When HfRe [#221] (partner: sapphire(0001)) is calculated with r²SCAN, the work of adhesion on sapphire(0001) (r2SCAN) is 2.99 J/m². We ran r²SCAN on TaW [#221] (partner: sapphire(0001)) and found that its work of adhesion on sapphire(0001) (r2SCAN) is 3.01 J/m².